First-principles data

According to SevenNet-0 (machine-learned potential), the V_P⁰ defect (site 1 of 5) in monoclinic InGa5P5As (Cm) (36-atom supercell, elemental reference states) has an energy of formation of 0.9 eV.
At the HSE06 level, the Zn_i⁰ defect in trigonal ordered Mg0.25Cd0.125Zn0.625O (P3m1) (48-atom supercell, elemental reference states) shows an energy of formation of 1.6 eV.
According to OFR2, the Cu_Cr⁰ defect in tetragonal CuZnCr4S8 (I-4m2) (28-atom supercell, elemental reference states) (remark: doubtful: it includes the strain energy of another functional's geometry) has an energy of formation of 2.4 eV.
According to r²SCAN, the Ga_Au⁰ defect (site 2 of 3) in tetragonal La2Au4Ga3Sb (P-4m2) (30-atom supercell, elemental reference states) has an energy of formation of 0.1 eV.